Simulation summary

Compound	Space group	Case	Functional	Remark	Surface energy [J/m²]
Au₃SbBi₂	Cmcm	(1 0 0) surface, 20.4 Å slab	BEEF-vdW	doubtful: it includes the strain energy of another functional's geometry	0.5
Zr₂Ni₄GaSb	P3̄m1	(101̄0) surface, 3.6 Å slab	PBEsol	-	2.4